Calculated properties

Formula	Space group	System	Method	Remark	Surface energy [J/m2]
In5GaSb6	C2	(100) slab, film thickness 13.7 Å	HISS+SOC	doubtful: it includes the strain energy of another functional's geometry	0.49